DFT results

| Compound | Symmetry | Case | Theory | Result |
|---|---|---|---|---|
| Sc-Ru-Pt-Ga compound Sc$_3$RuPt$_2$Ga$_3$ | No. 189 | - | r²SCAN | bulk modulus 137 GPa |
| Sc-Ir-Ga compound ScIr$_2$Ga | No. 123 | 193Ir Mössbauer parameters | r²SCAN | isomer shift against Ir metal (Ir) -0.18 mm/s |